Q: What does LDA give for Na2GeBrCl3 (Amm2)?
A: The E$_{f}$ is -1.73 eV per atom.

Q: What does r²SCAN give for Na$_{2}$OsZnC$_{6}$N$_{6}$ (Fm-3m)?
A: The hole effective mass (harmonic mean over directions) is 1.549 m₀ and the median energy of optical excitations is 7.869 eV.